crystal & space group & case & functional & remark & result \\
\hline
Zn$_2$STe & No. 122 & - & GGA-PBEsol & - & elastic constant C13 51.08 GPa; elastic constant C33 86.29 GPa; elastic constant C44 40.08 GPa; Poisson's ratio (Hill average) 0.301; longitudinal speed of sound in a polycrystal 4.410 km/s; transverse speed of sound in a polycrystal 2.353 km/s \\
kesterite Cu$_2$ZnSiS$_4$ & No. 82 & on the lattice of Cu2ZnGeS4 & GGA-PBEsol & - & elastic constant C13 61.15 GPa; elastic constant C33 110.6 GPa; elastic constant C44 51.14 GPa; Poisson's ratio (Hill average) 0.287; longitudinal speed of sound in a polycrystal 5.658 km/s; transverse speed of sound in a polycrystal 3.092 km/s \\
Y8Fe2InGa5 & I4/mmm & - & GGA-PBEsol & - & elastic constant C13 58.83 GPa; elastic constant C33 88.95 GPa; elastic constant C44 44.25 GPa; largest spin moment on one atom 1.747 μB; Poisson's ratio (Hill average) 0.290; longitudinal speed of sound in a polycrystal 4.342 km/s \\
LiGeBiTe$_3$ & No. 156 & - & GGA-PBEsol & - & elastic constant C13 23.63 GPa; elastic constant C33 54.76 GPa; elastic constant C44 22.96 GPa; Poisson's ratio (Hill average) 0.249; longitudinal speed of sound in a polycrystal 3.183 km/s; transverse speed of sound in a polycrystal 1.840 km/s \\
BaB$_2$HfO$_6$ & No. 148 & - & r²SCAN & - & elastic constant C13 70.01 GPa; elastic constant C33 89.82 GPa; elastic constant C44 25.22 GPa; Poisson's ratio (Hill average) 0.310; longitudinal speed of sound in a polycrystal 5.367 km/s; transverse speed of sound in a polycrystal 2.817 km/s \\
B2AsP & P-4m2 & - & r²SCAN & - & elastic constant C13 71.24 GPa; elastic constant C33 325.2 GPa; elastic constant C44 175.2 GPa; Poisson's ratio (Hill average) 0.128; Vickers hardness (empirical estimate) 23.28 GPa; longitudinal speed of sound in a polycrystal 9.294 km/s \\
Sc$_2$InS & No. 166 & - & r²SCAN & - & elastic constant C13 61.25 GPa; elastic constant C33 135.9 GPa; elastic constant C44 58.00 GPa; Poisson's ratio (Hill average) 0.259; longitudinal speed of sound in a polycrystal 5.510 km/s; transverse speed of sound in a polycrystal 3.141 km/s \\
BaCu$_2$Al & No. 166 & - & r²SCAN & - & elastic constant C13 18.48 GPa; elastic constant C33 90.29 GPa; elastic constant C44 8.67 GPa; Poisson's ratio (Hill average) 0.315 \\
RbYbS$_2$ & No. 194 & - & r²SCAN & - & elastic constant C13 25.61 GPa; elastic constant C33 91.69 GPa; elastic constant C44 28.20 GPa; Poisson's ratio (Hill average) 0.241; longitudinal speed of sound in a polycrystal 4.203 km/s; transverse speed of sound in a polycrystal 2.456 km/s \\
ZnAu & No. 123 & on the lattice of TaAu & HSE & - & elastic constant C13 63.22 GPa; elastic constant C33 78.04 GPa; elastic constant C44 16.69 GPa; Poisson's ratio (Hill average) 0.415; longitudinal speed of sound in a polycrystal 2.727 km/s; transverse speed of sound in a polycrystal 1.042 km/s \\
HgInTeI & P3m1 & - & rVV10 & - & elastic constant C13 16.16 GPa; elastic constant C33 32.26 GPa; elastic constant C44 11.05 GPa; Poisson's ratio (Hill average) 0.303 \\
PtAg$_3$ & No. 139 & - & GGA-PBEsol & - & elastic constant C13 142.0 GPa; elastic constant C33 181.4 GPa; elastic constant C44 70.49 GPa; Poisson's ratio (Hill average) 0.370; longitudinal speed of sound in a polycrystal 3.985 km/s; transverse speed of sound in a polycrystal 1.812 km/s \\
Hf$_2$PtNiSi$_2$ & No. 160 & - & r²SCAN & - & elastic constant C13 108.5 GPa; elastic constant C33 297.1 GPa; elastic constant C44 81.08 GPa; Poisson's ratio (Hill average) 0.291; longitudinal speed of sound in a polycrystal 5.111 km/s; transverse speed of sound in a polycrystal 2.776 km/s \\
Pb2ZrO2Se2 & I4/mmm & - & DFT-LDA & - & elastic constant C13 40.12 GPa; elastic constant C33 133.2 GPa; elastic constant C44 28.43 GPa; Poisson's ratio (Hill average) 0.282; longitudinal speed of sound in a polycrystal 4.427 km/s; transverse speed of sound in a polycrystal 2.438 km/s \\
Fe3Rh2 & P4/mmm & - & GGA-PBEsol & - & elastic constant C13 180.8 GPa; elastic constant C33 302.3 GPa; elastic constant C44 125.0 GPa; largest spin moment on one atom 3.191 μB; Poisson's ratio (Hill average) 0.313; longitudinal speed of sound in a polycrystal 5.909 km/s \\
Sc$_2$HfIn & No. 123 & - & HSE & - & elastic constant C13 69.25 GPa; elastic constant C33 90.82 GPa; elastic constant C44 85.80 GPa; Poisson's ratio (Hill average) 0.250; longitudinal speed of sound in a polycrystal 4.504 km/s; transverse speed of sound in a polycrystal 2.599 km/s \\
Hf$_3$RhMn$_2$Al$_3$ & No. 189 & - & r²SCAN & - & elastic constant C13 115.4 GPa; elastic constant C33 128.9 GPa; elastic constant C44 81.78 GPa; largest spin moment on one atom 3.132 μB; Poisson's ratio (Hill average) 0.341; longitudinal speed of sound in a polycrystal 4.461 km/s \\
TiReS$_3$Se & No. 160 & - & r2SCAN+D3(BJ) & - & elastic constant C13 10.84 GPa; elastic constant C33 66.19 GPa; elastic constant C44 19.45 GPa; largest spin moment on one atom 0.426 μB; Poisson's ratio (Hill average) 0.306 \\
Hf$_5$Mn$_4$Cu & No. 123 & - & DFT-LDA & - & elastic constant C13 125.9 GPa; elastic constant C33 249.3 GPa; elastic constant C44 40.00 GPa; largest spin moment on one atom 0.627 μB; magnetocrystalline anisotropy (positive for an easy axis) -0.048 meV/atom; magnetocrystalline anisotropy per volume (positive for an easy axis) -0.516 MJ/m³ \\
Ta$_2$CrCo & No. 123 & - & r²SCAN & - & elastic constant C13 149.3 GPa; elastic constant C33 405.2 GPa; elastic constant C44 62.28 GPa; Poisson's ratio (Hill average) 0.355; longitudinal speed of sound in a polycrystal 4.985 km/s; transverse speed of sound in a polycrystal 2.366 km/s \\
TaNi$_4$ & No. 166 & - & r²SCAN & - & elastic constant C13 121.1 GPa; elastic constant C33 356.9 GPa; elastic constant C44 69.54 GPa; largest spin moment on one atom 0.821 μB; Poisson's ratio (Hill average) 0.349; longitudinal speed of sound in a polycrystal 4.970 km/s \\
Mn$_6$AlGe & No. 187 & - & r²SCAN & not the ground state & elastic constant C13 8.06 GPa; elastic constant C33 178.0 GPa; elastic constant C44 72.57 GPa; largest spin moment on one atom 3.564 μB; Poisson's ratio (Hill average) 0.070; longitudinal speed of sound in a polycrystal 4.815 km/s \\
MnFePd$_2$ & No. 139 & on the lattice of TiFePd2 & HSE & - & elastic constant C13 117.2 GPa; elastic constant C33 195.7 GPa; elastic constant C44 54.17 GPa; largest spin moment on one atom 4.353 μB; Poisson's ratio (Hill average) 0.350; longitudinal speed of sound in a polycrystal 4.814 km/s \\
Mn$_2$Ni$_4$SiGe & No. 123 & - & GGA-PBEsol & - & elastic constant C13 195.3 GPa; elastic constant C33 211.5 GPa; elastic constant C44 97.12 GPa; largest spin moment on one atom 3.237 μB; Poisson's ratio (Hill average) 0.409; longitudinal speed of sound in a polycrystal 5.410 km/s \\
SbSeI & P63mc & - & r2SCAN+D3(BJ) & - & elastic constant C13 9.87 GPa; elastic constant C33 26.90 GPa; elastic constant C44 7.65 GPa; Poisson's ratio (Hill average) 0.278 \\
Cu$_2$AlBSe$_4$ & No. 82 & - & r²SCAN & - & elastic constant C13 67.17 GPa; elastic constant C33 120.5 GPa; elastic constant C44 51.97 GPa; Poisson's ratio (Hill average) 0.294; longitudinal speed of sound in a polycrystal 5.118 km/s; transverse speed of sound in a polycrystal 2.762 km/s \\
AgScSe$_2$ & No. 156 & - & r²SCAN & - & elastic constant C13 49.27 GPa; elastic constant C33 105.0 GPa; elastic constant C44 9.57 GPa; Poisson's ratio (Hill average) 0.375; longitudinal speed of sound in a polycrystal 4.004 km/s; transverse speed of sound in a polycrystal 1.793 km/s \\
InGaS$_2$ & No. 156 & - & r2SCAN+D3(BJ) & - & elastic constant C13 10.60 GPa; elastic constant C33 37.61 GPa; elastic constant C44 9.55 GPa; Poisson's ratio (Hill average) 0.260 \\
RePd$_2$Co & No. 139 & - & GGA-PBEsol & - & elastic constant C13 214.0 GPa; elastic constant C33 417.2 GPa; elastic constant C44 171.3 GPa; Poisson's ratio (Hill average) 0.306; longitudinal speed of sound in a polycrystal 5.599 km/s; transverse speed of sound in a polycrystal 2.958 km/s \\
CTi$_2$ & No. 164 & - & GGA-PBEsol & - & elastic constant C13 48.79 GPa; elastic constant C33 261.5 GPa; elastic constant C44 25.87 GPa; Poisson's ratio (Hill average) 0.300 \\
Ti$_2$SiGeO$_8$ & No. 119 & - & r²SCAN & - & elastic constant C13 177.5 GPa; elastic constant C33 404.9 GPa; elastic constant C44 91.98 GPa; Poisson's ratio (Hill average) 0.327; longitudinal speed of sound in a polycrystal 9.018 km/s; transverse speed of sound in a polycrystal 4.576 km/s \\
Ti2NbAl & P4/mmm & - & r²SCAN & - & elastic constant C13 92.39 GPa; elastic constant C33 191.1 GPa; elastic constant C44 73.86 GPa; Poisson's ratio (Hill average) 0.316; longitudinal speed of sound in a polycrystal 6.126 km/s; transverse speed of sound in a polycrystal 3.177 km/s \\